DFT results

| formula | space group | system | functional | result |
|---|---|---|---|---|
| α-aluminum oxide | No. 167 | C_Al–C_Al, q = +3, S = 1/2, approximately C1 symmetry | HSE06 | net spin on all the Al atoms -0.02 electrons; net spin on all the C atoms 0.00 electrons; net spin on all the O atoms 1.02 electrons |
| aluminum nitride (AlN) | - | Li_Al–V_N, net charge -2, electron spin 1/2, roughly Cs local symmetry | DD-PBE0 on HSE06 geometries | net spin on all the Al atoms 0.70 electrons; net spin on all the Li atoms 0.02 electrons; net spin on all the N atoms 0.28 electrons |